Mo₂RuCu (P4mm); DFT (LDA) (remark: doubtful: it includes the strain energy of another functional's geometry); E_form: 0.24 eV/atom